First-principles data

Crystal; System; Method; Remark; Result
rearranged form of fluorinated wurtzite ZnO(10-10), with F; recoil ejection of ZnF from the surface, kick along the outward normal to the group ZnF as a whole with ligands that it shared with its neighbours, which has 3 Zn-F, 1 Zn-O and 1 F-Zn bonds to the surface and whose Zn lies 1.34 Å below the highest atom, 1.34 nm² cell at 0 K, one trajectory after a recoil of 6.119 eV; r2SCAN molecular dynamics; may be off, as the trajectory didn't conserve energy well; "ZnF2 desorption angle, measured from the normal as it comes clear 35 degrees; lateral KE of the ejected ZnF2 as it comes clear 0.13 eV; KE_rot + KE_vib of ZnF2 as it clears the surface 0.73 eV; lattice kinetic energy as the departing ZnF2 clears the slab 0.72 eV; maximum displacement magnitude among slab atoms when the ZnF2 has just cleared the surface 0.83 angstrom"
rearranged form of amorphous HfO2 with F; recoil ejection of HfF from the surface, kick along the outward normal to the group HfF as a whole with ligands that it shared with its neighbours, which has 4 Hf-O, 2 Hf-F and 1 F-Hf bonds to the surface and whose Hf lies 3.49 Å below the highest atom, 1.19 nm² cell at 0 K, one trajectory after a recoil of 26.12 eV; r2SCAN molecular dynamics; a learned potential made the glass; "HfF3O desorption angle, measured from the normal as it comes clear 17 degrees; lateral KE of the ejected HfF3O as it comes clear 0.31 eV; KE_rot + KE_vib of HfF3O as it clears the surface 1.76 eV; lattice kinetic energy as the departing HfF3O clears the slab 4.72 eV; maximum displacement magnitude among slab atoms when the HfF3O has just cleared the surface 2.49 angstrom"